Relaxed structures from a DFT study of Co on Si's site at the 30° Shockley partial in Si (Fd-3m)

They can include metastable forms and reference structures, such as a clean host or a free molecule. Learned potentials proposed many of the starting structures, and made any amorphous part.

The defect in the dipole's cell (CoSi575, net moment 1 μB), relaxed in r2SCAN:
576
Lattice="20.5541 -18.8822 0.9265 19.5229 18.8822 -0.7957 0 0 15.3992" pbc="T T T"
Si 11.99 9.036 -0.312
Si 27.568 9.821 -0.273
Si 25.391 6.657 -0.188
Si 25.366 9.01 -0.191
Si 14.231 9.813 -0.198
Si 14.254 12.181 -0.177
Si 16.553 3.533 -0.083
Si 23.235 3.523 -0.078
Si 16.501 5.889 -0.149
Si 23.178 5.876 -0.13
Si 18.727 6.666 -0.123
Si 18.707 9.023 -0.138
Si 20.931 9.804 -0.137
Si 20.938 12.161 -0.107
Si 23.159 12.946 -0.135
Si 16.497 12.954 -0.114
Si 23.192 15.303 -0.067
Si 21.026 2.737 -0.047
Si 16.554 15.314 -0.042
Si 18.796 16.106 -0.018
Si 12.381 -0.41 0.142
Si 18.925 -0.398 0.083
Si 14.553 0.391 0.07
Si 21.135 0.384 0.061
Si 12.423 -2.778 0.267
Si 25.737 -2.77 0.282
Si 28.085 -6.665 0.422
Si 10.288 -6.035 0.432
Si 10.284 -3.726 0.435
Si 30.319 -5.849 0.534
Si 30.327 -3.461 0.498
Si 8.048 -6.728 0.551
Si 5.876 -2.774 0.669
Si 32.596 -2.721 0.844
Si 5.95 -0.392 0.847
Si 3.785 0.409 0.938
Si 39.533 -0.407 1.058
Si 37.337 0.397 1.105
Si 4.061 2.763 1.162
Si 6.331 3.529 1.245
Si 32.807 -0.377 1.272
Si 6.375 5.894 1.323
Si 33.108 3.605 1.421
Si 33.13 5.943 1.47
Si 8.625 6.646 1.525
Si 30.902 2.858 1.627
Si 28.703 6.702 1.588
Si 28.688 9.044 1.619
Si 10.875 9.836 1.592
Si 9.186 -0.623 1.718
Si 10.951 2.695 1.684
Si 26.572 3.482 1.736
Si 13.136 5.883 1.685
Si 26.519 5.853 1.707
Si 15.356 9.031 1.74
Si 24.256 9.794 1.742
Si 24.36 2.729 1.843
Si 13.175 3.519 1.766
Si 19.845 5.879 1.81
Si 15.368 6.669 1.761
Si 22.063 6.66 1.795
Si 22.039 9.014 1.784
Si 17.589 9.809 1.784
Si 24.254 12.144 1.771
Si 17.605 12.169 1.813
Si 19.835 12.952 1.828
Si 17.683 2.744 1.865
Si 19.901 3.524 1.866
Si 19.884 15.309 1.9
Si 22.11 16.105 1.881
Si 15.601 -0.398 2.044
Si 22.272 -0.408 1.985
Si 28.821 -0.411 1.953
Si 11.247 0.368 2.039
Si 17.808 0.391 2.005
Si 24.476 0.378 1.956
Si 17.956 -16.117 2.087
Si 20.183 -15.322 2.073
Si 20.235 -12.965 2.148
Si 20.173 -3.539 2.121
Si 15.726 -2.753 2.131
Si 22.39 -2.759 2.131
Si 15.818 -12.16 2.198
Si 22.466 -12.182 2.168
Si 15.819 -9.811 2.226
Si 22.483 -9.822 2.2
Si 18.035 -9.028 2.192
Si 18.013 -6.675 2.182
Si 24.704 -6.684 2.233
Si 13.57 -5.907 2.241
Si 20.229 -5.893 2.175
Si 13.527 -3.553 2.193
Si 26.899 -3.538 2.242
Si 11.386 -9.07 2.34
Si 24.716 -9.045 2.252
Si 26.935 -5.899 2.319
Si 9.169 -2.884 2.327
Si 30.876 0.602 2.257
Si 29.2 -9.854 2.413
Si 11.374 -6.73 2.366
Si 29.127 -2.724 2.352
Si 31.452 -6.666 2.486
Si 6.941 -5.956 2.494
Si 6.959 -3.617 2.544
Si 33.699 -5.907 2.67
Si 33.746 -3.542 2.746
Si 7.253 0.365 2.698
Si 36.012 -2.775 2.82
Si 2.711 -0.407 2.854
Si 0.519 0.398 2.902
Si 36.282 -0.419 3.031
Si 34.117 0.383 3.116
Si 7.476 2.706 3.153
Si 34.197 2.763 3.295
Si 32.026 6.716 3.413
Si 9.747 3.433 3.54
Si 29.791 3.711 3.516
Si 9.752 5.825 3.484
Si 29.787 6.02 3.527
Si 11.993 9.029 3.546
Si 11.988 6.649 3.586
Si 25.402 6.652 3.644
Si 25.373 9.008 3.648
Si 27.582 9.807 3.57
Si 14.32 2.74 3.734
Si 27.656 2.755 3.692
Si 16.496 5.885 3.704
Si 23.187 5.876 3.715
Si 18.723 6.664 3.728
Si 18.706 9.023 3.712
Si 14.231 9.813 3.656
Si 20.931 9.805 3.713
Si 14.253 12.181 3.682
Si 20.943 12.163 3.742
Si 23.166 12.948 3.712
Si 16.495 12.953 3.743
Si 27.695 0.39 3.84
Si 21.032 2.739 3.799
Si 16.547 3.527 3.77
Si 23.242 3.522 3.767
Si 16.547 15.313 3.82
Si 23.212 15.307 3.778
Si 18.787 16.105 3.84
Si 18.956 -0.396 3.924
Si 25.524 -0.407 3.927
Si 21.159 0.386 3.905
Si 21.271 -16.117 3.991
Si 16.88 -15.315 4.036
Si 23.514 -15.323 4.02
Si 19.055 -2.75 4.035
Si 12.231 -0.427 4.05
Si 14.445 0.389 3.954
Si 16.915 -12.958 4.105
Si 23.573 -12.964 4.096
Si 19.135 -12.173 4.082
Si 19.143 -9.816 4.114
Si 21.367 -9.035 4.122
Si 21.348 -6.679 4.109
Si 16.902 -5.891 4.107
Si 23.573 -5.901 4.142
Si 16.848 -3.539 4.057
Si 23.522 -3.546 4.078
Si 12.416 -2.774 4.124
Si 25.742 -2.753 4.125
Si 25.816 -12.19 4.165
Si 12.508 -9.835 4.237
Si 25.842 -9.823 4.19
Si 14.712 -9.029 4.16
Si 14.692 -6.68 4.155
Si 28.082 -9.044 4.311
Si 28.091 -6.665 4.268
Si 10.245 -5.916 4.288
Si 10.225 -3.554 4.298
Si 30.347 -3.465 4.323
Si 8.045 -6.728 4.399
Si 30.331 -5.849 4.373
Si 5.915 -2.792 4.511
Si 6.126 -0.43 4.636
Si 32.631 -2.737 4.666
Si 3.915 0.39 4.744
Si 30.934 0.612 4.711
Si 32.985 -0.403 5.015
Si 39.494 -0.408 4.95
Si 37.305 0.397 5.01
Si 4.08 2.754 5.002
Si 6.344 3.519 5.079
Si 33.134 3.616 5.238
Si 6.384 5.887 5.165
Si 30.934 2.868 5.348
Si 33.14 5.953 5.313
Si 8.63 6.646 5.37
Si 10.873 9.843 5.443
Si 10.923 2.682 5.55
Si 13.126 5.875 5.544
Si 28.695 6.729 5.485
Si 28.687 9.063 5.492
Si 13.159 3.506 5.623
Si 26.542 3.548 5.612
Si 26.501 5.898 5.577
Si 15.362 6.662 5.614
Si 22.068 6.659 5.642
Si 15.354 9.026 5.592
Si 22.04 9.012 5.632
Si 17.589 9.805 5.636
Si 24.257 9.788 5.586
Si 24.251 12.139 5.622
Si 28.991 -0.363 5.682
Si 17.691 2.746 5.712
Si 24.347 2.743 5.704
Si 19.908 3.525 5.715
Si 19.85 5.88 5.658
Si 17.608 12.165 5.664
Si 19.839 12.951 5.677
Si 19.891 15.309 5.746
Si 22.12 16.105 5.724
Si 17.84 0.394 5.836
Si 24.439 0.39 5.842
Si 17.954 -16.115 5.947
Si 20.181 -15.318 5.931
Si 15.64 -0.397 5.854
Si 22.247 -0.403 5.862
Si 20.235 -12.96 6.001
Si 15.826 -12.152 6.043
Si 22.465 -12.174 6.021
Si 18.038 -9.024 6.044
Si 18.014 -6.671 6.036
Si 20.231 -5.89 6.028
Si 13.535 -3.553 6.042
Si 20.176 -3.536 5.973
Si 15.733 -2.752 5.974
Si 22.392 -2.755 5.983
Si 11.091 0.35 5.99
Si 15.823 -9.804 6.076
Si 22.486 -9.814 6.051
Si 24.72 -9.034 6.102
Si 24.715 -6.671 6.081
Si 13.577 -5.906 6.084
Si 26.919 -3.512 6.082
Si 11.388 -9.065 6.166
Si 11.38 -6.728 6.168
Si 26.949 -5.879 6.161
Si 29.154 -2.689 6.159
Si 29.2 -9.853 6.262
Si 31.445 -6.658 6.339
Si 6.936 -5.961 6.348
Si 9.143 -2.873 6.304
Si 6.942 -3.623 6.422
Si 33.691 -5.899 6.526
Si 33.732 -3.532 6.609
Si 35.994 -2.766 6.678
Si 2.77 -0.407 6.658
Si 0.575 0.397 6.723
Si 7.089 0.394 6.651
Si 36.166 -0.401 6.92
Si 9.141 -0.62 6.96
Si 33.968 0.425 7.011
Si 7.447 2.725 7.024
Si 34.163 2.788 7.148
Si 29.848 3.569 7.339
Si 9.745 5.833 7.339
Si 32.032 6.724 7.259
Si 9.732 3.444 7.397
Si 29.829 5.923 7.364
Si 11.981 6.66 7.441
Si 11.986 9.045 7.401
Si 27.568 9.827 7.424
Si 27.664 2.773 7.525
Si 25.386 6.673 7.509
Si 25.364 9.02 7.506
Si 14.23 9.815 7.506
Si 14.251 12.182 7.53
Si 27.839 0.428 7.595
Si 14.334 2.739 7.579
Si 16.555 3.533 7.618
Si 23.236 3.526 7.627
Si 16.503 5.889 7.553
Si 23.178 5.879 7.572
Si 18.729 6.666 7.577
Si 18.708 9.023 7.563
Si 20.933 9.803 7.564
Si 20.939 12.16 7.594
Si 23.16 12.942 7.564
Si 16.495 12.955 7.59
Si 23.193 15.301 7.633
Si 25.638 -0.391 7.735
Si 21.028 2.739 7.655
Si 16.551 15.315 7.665
Si 18.795 16.106 7.686
Si 21.286 -16.116 7.837
Si 12.382 -0.409 7.843
Si 18.935 -0.395 7.795
Si 14.554 0.392 7.772
Si 21.148 0.387 7.782
Si 16.864 -15.314 7.89
Si 23.527 -15.324 7.862
Si 23.58 -12.964 7.941
Si 19.133 -12.171 7.934
Si 16.845 -3.533 7.909
Si 23.538 -3.532 7.925
Si 19.055 -2.748 7.888
Si 16.911 -12.956 7.956
Si 25.822 -12.192 8.01
Si 19.147 -9.814 7.964
Si 25.845 -9.822 8.037
Si 14.71 -9.028 8.011
Si 21.371 -9.03 7.972
Si 14.685 -6.678 8.008
Si 21.357 -6.672 7.958
Si 16.896 -5.887 7.959
Si 23.583 -5.89 7.989
Si 12.423 -2.777 7.966
Si 25.763 -2.741 7.968
Si 12.496 -9.813 8.087
Si 28.088 -6.655 8.117
Si 10.288 -6.033 8.131
Si 10.284 -3.725 8.134
Si 28.082 -9.037 8.158
Si 8.048 -6.724 8.249
Si 30.321 -5.825 8.221
Si 30.326 -3.434 8.169
Si 5.876 -2.775 8.369
Si 32.6 -2.712 8.528
Si 5.949 -0.393 8.548
Si 3.784 0.409 8.64
Si 39.538 -0.408 8.771
Si 37.343 0.397 8.823
Si 32.844 -0.368 8.933
Si 4.062 2.764 8.863
Si 6.331 3.531 8.945
Si 6.376 5.897 9.023
Si 33.121 3.623 9.11
Si 33.139 5.959 9.165
Si 8.625 6.653 9.225
Si 30.908 2.911 9.3
Si 28.704 6.726 9.292
Si 28.69 9.062 9.321
Si 10.865 9.869 9.301
Si 9.185 -0.624 9.416
Si 10.951 2.696 9.383
Si 13.136 5.884 9.387
Si 26.511 5.904 9.421
Si 15.356 9.033 9.442
Si 24.257 9.794 9.446
Si 13.175 3.519 9.466
Si 26.556 3.554 9.455
Si 19.847 5.88 9.511
Si 15.368 6.67 9.462
Si 22.065 6.661 9.498
Si 22.04 9.014 9.485
Si 17.59 9.81 9.485
Si 24.255 12.144 9.473
Si 17.604 12.17 9.516
Si 19.835 12.952 9.529
Si 28.844 -0.347 9.579
Si 17.686 2.745 9.566
Si 24.366 2.743 9.551
Si 19.904 3.525 9.57
Si 19.884 15.309 9.602
Si 22.11 16.104 9.582
Si 15.602 -0.397 9.745
Si 22.323 -0.394 9.703
Si 11.246 0.369 9.739
Si 17.81 0.392 9.71
Si 24.548 0.394 9.681
Si 17.961 -16.116 9.788
Si 20.187 -15.32 9.775
Si 20.238 -12.961 9.849
Si 20.189 -3.529 9.821
Si 15.728 -2.751 9.831
Si 22.411 -2.748 9.832
Si 30.91 0.644 9.829
Si 22.469 -12.176 9.869
Si 15.827 -12.15 9.896
Si 15.826 -9.801 9.925
Si 22.488 -9.816 9.9
Si 18.042 -9.02 9.892
Si 18.021 -6.667 9.881
Si 24.713 -6.671 9.931
Si 13.572 -5.902 9.941
Si 20.239 -5.884 9.875
Si 13.529 -3.55 9.893
Si 26.913 -3.512 9.937
Si 11.39 -9.061 10.041
Si 24.72 -9.034 9.95
Si 26.943 -5.877 10.014
Si 9.169 -2.884 10.027
Si 29.128 -2.663 10.018
Si 29.198 -9.844 10.113
Si 11.376 -6.723 10.067
Si 31.43 -6.616 10.199
Si 6.943 -5.958 10.196
Si 6.96 -3.619 10.244
Si 33.69 -5.893 10.372
Si 33.726 -3.529 10.449
Si 7.254 0.365 10.397
Si 35.998 -2.771 10.524
Si 2.712 -0.408 10.558
Si 0.52 0.398 10.611
Si 36.258 -0.416 10.744
Si 34.081 0.388 10.825
Si 7.477 2.707 10.852
Si 34.192 2.766 10.988
Si 32.036 6.727 11.111
Si 9.747 3.435 11.239
Si 29.805 3.742 11.207
Si 9.752 5.828 11.182
Si 29.798 6.045 11.226
Si 11.988 9.04 11.242
Si 11.986 6.656 11.284
Si 27.584 9.808 11.278
Si 14.32 2.738 11.432
Si 27.672 2.797 11.373
Si 16.496 5.885 11.403
Si 23.189 5.877 11.419
Si 18.724 6.665 11.428
Si 25.402 6.662 11.365
Si 18.707 9.023 11.412
Si 25.373 9.015 11.36
Si 14.228 9.819 11.355
Si 20.932 9.805 11.413
Si 14.246 12.189 11.381
Si 20.944 12.163 11.442
Si 23.168 12.948 11.414
Si 16.49 12.957 11.443
Si 21.037 2.74 11.502
Si 16.547 3.527 11.469
Si 23.246 3.524 11.474
Si 16.539 15.317 11.521
Si 23.214 15.306 11.478
Si 18.781 16.106 11.54
Si 18.968 -0.395 11.624
Si 21.176 0.388 11.606
Si 27.89 0.45 11.565
Si 21.272 -16.116 11.694
Si 16.878 -15.314 11.734
Si 23.515 -15.321 11.721
Si 19.061 -2.748 11.733
Si 12.228 -0.427 11.749
Si 25.667 -0.375 11.662
Si 14.442 0.388 11.652
Si 16.915 -12.957 11.804
Si 23.575 -12.961 11.796
Si 19.135 -12.17 11.782
Si 19.147 -9.812 11.814
Si 21.372 -9.028 11.821
Si 21.358 -6.669 11.809
Si 16.905 -5.888 11.807
Si 23.586 -5.886 11.841
Si 16.852 -3.536 11.755
Si 23.547 -3.526 11.779
Si 12.416 -2.774 11.824
Si 25.775 -2.729 11.833
Si 25.817 -12.184 11.865
Si 12.514 -9.826 11.937
Si 25.843 -9.815 11.89
Si 14.717 -9.023 11.86
Si 14.696 -6.675 11.854
Si 28.083 -9.031 12.011
Si 28.087 -6.646 11.969
Si 10.245 -5.915 11.99
Si 10.225 -3.553 11.999
Si 8.046 -6.727 12.103
Si 30.299 -5.77 12.091
Si 30.294 -3.333 12.061
Si 5.917 -2.793 12.211
Si 6.129 -0.43 12.336
Si 30.792 0.601 12.255
Si 32.607 -2.716 12.373
Si 3.92 0.391 12.444
Si 32.881 -0.379 12.709
Si 39.48 -0.407 12.653
Si 37.284 0.397 12.717
Si 4.081 2.755 12.702
Si 6.345 3.52 12.778
Si 33.119 3.596 12.932
Si 6.384 5.889 12.863
Si 30.916 2.83 13.028
Si 33.131 5.938 13.012
Si 8.63 6.649 13.069
Si 10.869 9.856 13.137
Si 10.923 2.682 13.248
Si 13.126 5.873 13.238
Si 28.701 6.715 13.194
Si 28.689 9.054 13.197
Si 13.159 3.504 13.319
Si 26.564 3.517 13.323
Si 26.511 5.877 13.287
Si 15.361 6.663 13.311
Si 22.067 6.66 13.343
Si 15.354 9.027 13.288
Si 22.039 9.012 13.333
Si 17.589 9.805 13.333
Si 24.256 9.791 13.294
Si 24.251 12.141 13.326
Co 29.031 -0.372 13.372
Si 17.689 2.745 13.411
Si 24.359 2.737 13.407
Si 19.906 3.525 13.414
Si 19.849 5.88 13.357
Si 17.608 12.165 13.36
Si 19.839 12.951 13.375
Si 19.891 15.309 13.442
Si 22.12 16.106 13.422
Si 15.637 -0.399 13.549
Si 17.835 0.393 13.527
Si 24.482 0.384 13.539
Si 17.946 -16.116 13.647
Si 20.176 -15.319 13.631
Si 22.275 -0.403 13.556
Si 20.233 -12.96 13.701
Si 15.819 -12.161 13.743
Si 22.464 -12.173 13.721
Si 18.036 -9.027 13.743
Si 18.014 -6.673 13.734
Si 20.231 -5.891 13.726
Si 13.535 -3.555 13.741
Si 20.179 -3.536 13.67
Si 15.732 -2.753 13.672
Si 22.397 -2.756 13.68
Si 11.091 0.35 13.689
Si 15.82 -9.81 13.775
Si 22.486 -9.813 13.75
Si 24.721 -9.031 13.802
Si 24.715 -6.666 13.783
Si 13.576 -5.908 13.784
Si 26.921 -3.504 13.798
Si 11.389 -9.069 13.867
Si 11.379 -6.731 13.869
Si 26.95 -5.876 13.869
Si 29.2 -9.849 13.959
Si 31.433 -6.637 14.03
Si 9.143 -2.873 14.005
Si 29.116 -2.584 13.99
Si 6.936 -5.961 14.05
Si 6.943 -3.623 14.123
Si 33.683 -5.89 14.226
Si 33.719 -3.522 14.309
Si 7.091 0.394 14.35
Si 35.982 -2.763 14.379
Si 2.772 -0.406 14.354
Si 0.577 0.397 14.417
Si 36.115 -0.396 14.615
Si 9.142 -0.62 14.661
Si 33.893 0.426 14.715
Si 7.448 2.725 14.722
Si 34.144 2.782 14.851
Si 29.848 3.504 15.043
Si 9.745 5.832 15.036
Si 32.023 6.703 14.96
Si 9.732 3.443 15.095
Si 29.828 5.876 15.067
Si 11.983 6.654 15.133
Si 27.69 2.636 15.198
Si 27.885 0.229 15.277
Si 14.333 2.739 15.277
Si 21.284 -16.117 15.535
Si 25.629 -0.425 15.456
Si 16.85 -15.32 15.59
Si 23.526 -15.325 15.56
Si 23.578 -12.965 15.639
Si 19.126 -12.177 15.633
Si 23.517 -3.551 15.628
Si 16.841 -3.537 15.607
Si 19.051 -2.752 15.583
Si 16.903 -12.963 15.656
Si 25.821 -12.195 15.709
Si 19.141 -9.82 15.664
Si 25.842 -9.826 15.737
Si 14.704 -9.038 15.711
Si 21.365 -9.038 15.672
Si 14.681 -6.686 15.706
Si 21.348 -6.682 15.658
Si 16.892 -5.892 15.658
Si 23.573 -5.905 15.691
Si 12.49 -9.829 15.786
Si 28.081 -9.045 15.859
